Simulation summary

r2SCAN+rVV10 gives UO2(H2AsO4)2·H2O [C2/c] a compression modulus of 36 GPa.
r2SCAN gives Ni₄InSb₁₂ [Im3̄] a principal EFG component Vzz at the Ni site of -1.50 ×10²¹ V/m², an asymmetry parameter of the electric field gradient at Ni of 0.00, a size of the Ni NMR quadrupolar coupling CQ of 5.89 MHz, a highest NQR transition frequency for Ni of 2.94 MHz, a principal EFG component Vzz at the In site of 0.00 ×10²¹ V/m² and a principal EFG component Vzz at the Sb site of -10.3 ×10²¹ V/m².